DFT results

triclinic SnVO(PO4) [P-1, #2] | r2SCAN+U and HSE06 | band center of the strongest IR absorption: 1045 cm⁻¹ | band strength A of the most intense IR absorption: 1486 km/mol | total infrared absorption intensity: 8553 km/mol | wavenumber of the highest-lying longitudinal polar phonon: 1151 cm⁻¹
cubic Ru2ZrSi [Fm-3m, #225] | r²SCAN | specific heat at constant volume at 298 K: 0.283 J/(g K)
tetragonal Hf2ZrPd4Sb4 [I-42m, #121] | r²SCAN | one-dimensional rms displacement of Hf atoms at 298 K: 0.071 angstrom | one-dimensional rms displacement of Zr atoms at 298 K: 0.070 angstrom | one-dimensional rms displacement of Pd atoms at 298 K: 0.077 angstrom | one-dimensional rms displacement of Sb atoms at 298 K: 0.076 angstrom
monoclinic NbS2Cl2 [C2/m, #12] | r2SCAN and r2SCAN+rVV10 | electronic part of the relative permittivity (ε_el): 5.14 | phonon contribution to the static permittivity: 1.21 | n: 2.27 | Δn: 0.417 | sub-bandgap reflectance: 0.150 | clamped-ion polarisability: 15.0 Å³ per formula unit
monoclinic Zr2Ti2C3 [C2/m, #12] | r²SCAN | minimum Ti–C interatomic distance: 2.12 angstrom | minimum Zr–C interatomic distance: 2.29 angstrom
sulvanite Cu3NbTe4 [P-43m, #215] | r2SCAN+rVV10 | vibrational Helmholtz free energy at 50 K: 25 meV/atom | vibrational Helmholtz free energy at 100 K: 19 meV/atom | vibrational Helmholtz free energy at 200 K: -4 meV/atom | vibrational Helmholtz free energy at 298 K: -40 meV/atom | vibrational Helmholtz free energy at 600 K: -191 meV/atom | vibrational Helmholtz free energy at 1000 K: -451 meV/atom
AuBrF6 [P21] | r2SCAN+rVV10 and r2SCAN | Fröhlich α (electrons): 6.77 | hole Fröhlich parameter α_h: 5.85 | effective longitudinal optical phonon frequency: 38 meV
La2MgSnO6 [P21/c], electrons | r2SCAN with spin–orbit coupling | thermopower S with 1e+18 carriers/cm³ at 600 K: -533 uV/K | thermopower S with 1e+19 carriers/cm³ at 600 K: -337 uV/K | thermopower S with 1e+20 carriers/cm³ at 600 K: -155 uV/K | thermopower S with 1e+21 carriers/cm³ at 600 K: -31 uV/K
orthorhombic Zr4CO [Pnc2, #30] | r²SCAN | temperature coefficient of resistance (TCR) at 300 K: 0.39 % per K | ρ(77 K): 20 μΩ·cm | resistivity of a 8 nm nanowire along the most favorable of the three axes at 300 K: 130 μΩ·cm | current-weighted MFP at 300 K: 1.7 nm | Drude relaxation time at 300 K: 6.7 fs | κ_e (Wiedemann–Franz, 300 K): 4.9 W m-1 K-1
tetragonal Ag2InBSe4 [I-4, #82], p-type conduction | r2SCAN with spin–orbit coupling (remark: The undoped crystal's own electrons and holes change the coefficient by 10 μV/K or more up to 10¹⁸ per cm³ at 900 K, and the second set's often at heavier doping and lower temperature too. Those values hang on the gap, and on giving electrons and holes the same relaxation time. r2SCAN usually makes a gap too narrow. HSE06 gives these bands a gap of 1.51 eV) | thermopower S with 1e+18 carriers/cm³ at 600 K: 723 uV/K | thermopower S with 1e+19 carriers/cm³ at 600 K: 525 uV/K | thermopower S with 1e+20 carriers/cm³ at 600 K: 331 uV/K | thermopower S with 1e+21 carriers/cm³ at 600 K: 154 uV/K
YWN3 [C2/c], holes | r2SCAN with spin–orbit coupling | thermopower S with 1e+18 carriers/cm³ at 600 K: 651 uV/K | thermopower S with 1e+19 carriers/cm³ at 600 K: 454 uV/K | thermopower S with 1e+20 carriers/cm³ at 600 K: 262 uV/K | thermopower S with 1e+21 carriers/cm³ at 600 K: 122 uV/K
orthorhombic Ba4B2ON4 [Cmce, #64] | HSE | electronic part of the relative permittivity (ε_el): 4.05 | n: 2.01 | Δn: 0.049 | sub-bandgap reflectance: 0.113 | clamped-ion polarisability: 25.4 Å³ per formula unit
monoclinic C5H12CdCl3N [Cc, #9] | r2SCAN+rVV10 and r2SCAN (remark: signs depend on the cell's orientation) | e11 component of the piezoelectric stress tensor: 0.05 C m⁻² | e12 component of the piezoelectric stress tensor: 0.02 C m⁻² | e13 component of the piezoelectric stress tensor: -0.04 C m⁻² | e15 component of the piezoelectric stress tensor: 0.03 C m⁻² | e24 component of the piezoelectric stress tensor: 0.02 C m⁻² | e26 component of the piezoelectric stress tensor: 0.02 C m⁻²
MgMn2O4 [I41/a] | r2SCAN+U | vibrational Helmholtz free energy at 50 K: 71 meV/atom | vibrational Helmholtz free energy at 100 K: 70 meV/atom | vibrational Helmholtz free energy at 200 K: 64 meV/atom | vibrational Helmholtz free energy at 298 K: 51 meV/atom | vibrational Helmholtz free energy at 600 K: -25 meV/atom | vibrational Helmholtz free energy at 1000 K: -180 meV/atom
double perovskite Sr2MgOsO6 | r²SCAN | pressure derivative of the highest mode frequency: 6.2 cm-1/GPa | Gruneisen parameter of the highest phonon mode: 1.11 | lowest mode Grüneisen constant from 50 cm-1 upwards: 0.66 | K: 145 GPa
monoclinic rubidium diuranate [P21/c, #14] | r²SCAN | vibrational Helmholtz free energy at 50 K: 51 meV/atom | vibrational Helmholtz free energy at 100 K: 48 meV/atom | vibrational Helmholtz free energy at 200 K: 32 meV/atom | vibrational Helmholtz free energy at 298 K: 7 meV/atom | vibrational Helmholtz free energy at 600 K: -109 meV/atom | vibrational Helmholtz free energy at 1000 K: -318 meV/atom